First-principles data

wurtzite AlN, B on the Al site adjacent to Ga on the Al site (B_Al–Ga_Al), charge 0
functional: DFT (r2SCAN)
remark: such values missed their lab check
initial-state ΔBE(N 1s) vs. defect-free crystal (single atom at r = 1.0 Å from defect center): 0.61 eV
initial-state ΔBE(N 1s) vs. defect-free crystal (single atom at r = 2.1 Å from defect center): -0.01 eV
initial-state chemical shift of the N 1s binding energy with respect to the defect-free host, averaged over 2 atoms located 2.3 Å from the center of the defect: 0.38 eV
initial-state ΔBE(N 1s) vs. defect-free crystal (single atom at r = 3.0 Å from defect center): 0.28 eV
initial-state chemical shift of the N 1s binding energy with respect to the defect-free host, averaged over 2 atoms located 3.1 Å from the center of the defect: 0.18 eV